First-principles data

gas-phase atomization of ZrO to Zr + O | r2SCAN-D4//ωB97X-D3(BJ) (remark: not checked against measurements; a ground state's spin is unsure; an atom's spin-orbit lowering may be too small) | bond dissociation energy at 0 K 7.95 eV
reaction ZrF₃(OH)(g) + e⁻ → ZrF₃(g) + OH⁻(g) | CCSD(T)//ωB97X-D3(BJ) (remark: not checked against measurements) | thermochemical threshold energy at 0 K 3.81 eV
(101̄0) surface of β-Si₃N₄ with NH₂ and NH coverages of 4.5 and 4.5 nm⁻² | r2SCAN on r2SCAN+rVV10 geometries | electronic dielectric constant (in the middle of a thin slab, along its normal) 3.7
gaseous RhI(PF3)2 | ωB97X-D3(BJ) | dipole moment 2.36 D